DFT results

With r²SCAN, we obtain for Si/Sn co-substituted Pca2₁ ZrO<sub>2</sub> (Si on 3.12% of cation sites, Sn on 3.12% of cation sites) (zero stress, one Zr<sub>30</sub>SiSnO<sub>64</sub> special quasirandom structure (SQS)) (remark: not checked against measurements) a lattice constant a of 5.315 Å, a lattice constant b of 5.059 Å and a lattice constant c of 5.085 Å.